DFT results

Compound  Symmetry  Case  Theory  Remark  Result
β-Si₃N₄  P6₃/m, no. 176  nitrogen-site vacancy next to a carbon substitutional on silicon (VN–CSi), at the N site with 3 Si neighbors (average distance 1.73 Å), spin moment 1 μB in the +2 charge state and 0 μB in the +1 charge state  HSE06 hybrid DFT  one charge is never the lowest (negative U)  mass-weighted lattice relaxation ΔQ between the +2 and +1 charge states 2.81 amu^½ Å; largest single-atom relaxation between charge states +2 and +1 0.35 angstrom
ZnTe  F-43m  Ge on Zn's site, net spin 1 μB at charge +1 and 0 μB at charge 0  DD-r2SCAN  -  mass-weighted lattice relaxation ΔQ between the +1 and 0 charge states 3.06 amu^½ Å; largest single-atom relaxation between charge states +1 and 0 0.11 angstrom
hexagonal La₂O₃  P3̄m1, no. 164  iron substitutional on lanthanum (FeLa), total magnetization (μB): 4 for q = -1, 3 for q = -2  DD-r2SCAN  it has rearranged away from the named sites  mass-weighted lattice relaxation ΔQ between the -1 and -2 charge states 8.03 amu^½ Å; largest single-atom relaxation between charge states -1 and -2 0.92 angstrom
baddeleyite-type HfO₂  -  fluorine substitutional on oxygen next to a barium substitutional on hafnium (FO–BaHf), at the O site with 3 Hf neighbors (average distance 2.08 Å), spin moment 1 μB in the -2 charge state and 0 μB in the -3 charge state  HISS  it has rearranged away from the named sites; one charge is never the lowest (negative U)  mass-weighted lattice relaxation ΔQ between the -2 and -3 charge states 2.43 amu^½ Å; largest single-atom relaxation between charge states -2 and -3 0.13 angstrom
4H-SiC  -  hydrogen at an interstitial site next to a silicon-site vacancy (Hᵢ–V_{Si}), at the k site of Si, total magnetic moment 1 μ_B for q = -2 and 0 μ_B for q = -3  r2SCAN meta-GGA  -  mass-weighted lattice relaxation ΔQ between the -2 and -3 charge states 0.70 amu^½ Å; largest single-atom relaxation between charge states -2 and -3 0.07 angstrom
diamond cubic Si  Fd3̄m, no. 227  fluorine at an interstitial site next to a substitutional antimony dopant (Fᵢ–Sb_{Si}), total magnetization (μB): 0 for q = +2, 1 for q = +1  HSE06 hybrid DFT  one charge is never the lowest (negative U); the pair isn't bound at some charges  mass-weighted lattice relaxation ΔQ between the +2 and +1 charge states 1.88 amu^½ Å; largest single-atom relaxation between charge states +2 and +1 0.26 angstrom
C-type Y₂O₃  -  silicon substitutional on yttrium (SiY), at the Y site with 6 O neighbors (average distance 2.28 Å), spin moment 1 μB in the +2 charge state and 0 μB in the +1 charge state  HISS  -  mass-weighted lattice relaxation ΔQ between the +2 and +1 charge states 2.86 amu^½ Å; largest single-atom relaxation between charge states +2 and +1 0.16 angstrom
α-Al2O3  R-3c  N on O's site next to a vacancy of O, net spin 1 μB at charge +2 and 0 μB at charge +1, in a metastable form at charge +2  HSE06 hybrid DFT  -  mass-weighted lattice relaxation ΔQ between the +2 and +1 charge states 1.61 amu^½ Å; largest single-atom relaxation between charge states +2 and +1 0.14 angstrom
MgO  Fm3̄m, no. 225  platinum substitutional on magnesium (PtMg), total magnetization (μB): 1 for q = +1, 2 for q = 0  r2SCAN meta-GGA  -  mass-weighted lattice relaxation ΔQ between the +1 and 0 charge states 1.59 amu^½ Å; largest single-atom relaxation between charge states +1 and 0 0.16 angstrom
monoclinic ZrO₂  -  magnesium substitutional on zirconium (MgZr), total magnetization (μB): 1 for q = +1, 0 for q = 0  r2SCAN meta-GGA  the same atoms are lower as another defect  mass-weighted lattice relaxation ΔQ between the +1 and 0 charge states 2.40 amu^½ Å; largest single-atom relaxation between charge states +1 and 0 0.22 angstrom
cubic GaAs  -  arsenic-site vacancy next to a tellurium substitutional on arsenic (VAs–TeAs), total magnetization (μB): 1 for q = +1, 0 for q = 0  HSE06 hybrid DFT  one charge is never the lowest (negative U)  mass-weighted lattice relaxation ΔQ between the +1 and 0 charge states 11.30 amu^½ Å; largest single-atom relaxation between charge states +1 and 0 0.91 angstrom
rutile TiO₂  -  mercury substitutional on titanium (HgTi), total magnetization (μB): 1 for q = -1, 0 for q = -2  r2SCAN meta-GGA  one charge is never the lowest (negative U); depends on the cell's size  mass-weighted lattice relaxation ΔQ between the -1 and -2 charge states 1.93 amu^½ Å; largest single-atom relaxation between charge states -1 and -2 0.15 angstrom
alpha-quartz SiO₂  P3₂21, no. 154  hydrogen at an interstitial site next to a fluorine substitutional on oxygen (Hᵢ–F_{O}), total magnetization (μB): 1 for q = -1, 0 for q = -2  HSE06 hybrid DFT  it has rearranged away from the named sites; one charge is never the lowest (negative U); the pair isn't bound at some charges  mass-weighted lattice relaxation ΔQ between the -1 and -2 charge states 3.89 amu^½ Å; largest single-atom relaxation between charge states -1 and -2 0.68 angstrom
wurtzite GaN  P63mc  In on Ga's site next to interstitial N, net spin 2 μB at charge +1 and 1 μB at charge 0, in a metastable form at charge 0  DD-r2SCAN  the pair isn't bound at some charges  mass-weighted lattice relaxation ΔQ between the +1 and 0 charge states 3.58 amu^½ Å; largest single-atom relaxation between charge states +1 and 0 0.49 angstrom
c-In₂O₃  -  nitrogen at an interstitial site (Nᵢ), total magnetization (μB): 2 for q = +1, 1 for q = 0  HISS  -  mass-weighted lattice relaxation ΔQ between the +1 and 0 charge states 2.68 amu^½ Å; largest single-atom relaxation between charge states +1 and 0 0.14 angstrom
diamond (C)  -  substitutional tungsten dopant (WC), spin magnetic moments of 1 and 0 μB in charge states -1 and -2, respectively, metastable in charge state -1  r2SCAN meta-GGA  -  mass-weighted lattice relaxation ΔQ between the -1 and -2 charge states 1.57 amu^½ Å; largest single-atom relaxation between charge states -1 and -2 0.11 angstrom